DFT results

Calculations on an In atom (bonded to 6 O at 2.06 to 2.60 Å) in amorphous InGaZnO4 of low density (5.53 g/cm³) (defect-free, quenched sample 2) with HSE06 on r2SCAN geometries (remark: such values missed their lab check, which had only other elements; a learned potential made the glass) yield a ¹¹⁵In NQCC (C_Q) of -175 MHz.